Computed values

crystal & case & theory & remark & In 3d5/2 binding energy (referenced to the vacuum level of the adsorbate-free surface, calibrated to one measured line) [eV] \\
\hline
amorphous InGaZnO4 with 6.9 OH per nm² & In atom (bonded to 3 N, and to O of the surface) of intact adsorbed In(NMe2)3, coverage 0.86 per nm² & PBEsol ΔSCF on r2SCAN+rVV10 geometries & its lab check passed, but had no case like this; one small patch, and a learned potential made the glass; the surface is metastable, as it has a lower form; its calibration, in a metal, may not carry over & 449.98 \\